| crystal | symmetry | system | method | conduction band minimum below the vacuum level [eV] |
|---|---|---|---|---|
| Ag2CdSiS3Se (010) surface | Cm | 7.8 Å thin film | HSE06 | 4.1 |